Crystal	Symmetry	Method	Remark	Result
Ca2 La1 O6 U1	No. 7	r²SCAN+U	-	μ_0M 0.078 T
Na2Sb2(C2O4)F6	C2/c	r2SCAN	-	E_hull 29 meV per atom; atomisation energy per atom 4.55 eV atom⁻¹; theoretical density 3.68 g/cm³; heat of formation with spin-orbit effects included -2.095 eV atom⁻¹
Ta2NbW	P4/mmm	r2SCAN	metallic, and in good metals electrons carry most of the heat	bulk-to-shear modulus ratio 4.26; longitudinal acoustic velocity 4.32 km s⁻¹; transverse sound velocity 1.83 km s⁻¹; mean sound speed 2.07 km s⁻¹; θ_Debye 237 K; glass limit of κ_lat 0.66 W/(m K)
As3 Cd2 Cs1 Zn2	No. 99	r²SCAN+rVV10	-	hole effective mass in the ab plane 0.45 m₀; effective mass of holes in the c direction 3.9 m₀
Fe1 H2 Li3 O10 P2 V1	No. 1	r²SCAN+U	-	cell volume per atom 10 Å3/atom
Li15MgCd4	P4/mmm	r2SCAN	-	number of interstitial electrons per formula unit 0.26
Cl7 Li2 Mn2	No. 12	r²SCAN+U+rVV10	-	E(VB) − E(VB−1) in the spin channel of the valence-band maximum 0.01 eV
Al1 Ba1 Si2 Zn1	No. 119	r2SCAN	-	worst-axis ρ_0λ 24.5 ×10⁻¹⁶ Ω m²